First-principles data

| compound | method | remark | minimum energy thermochemically required for the reaction at 0 K [eV] |
|---|---|---|---|
| gas-phase ion-pair formation e⁻ + CrO2H(NMe2) → CrO2H⁻ + NMe2⁺ (rearranged) + e⁻ | r²SCAN-D4//ωB97X-D3(BJ) | not checked against measurements; the double hybrid and the other functionals disagree | 6.65 |
| Ni(PF3)⁺ + CO + 2e⁻ channel in electron ionization of gas-phase Ni(CO)(PF3) | CCSD(T)//ωB97X-D3(BJ) | not checked against measurements; a large triples correction | 9.47 |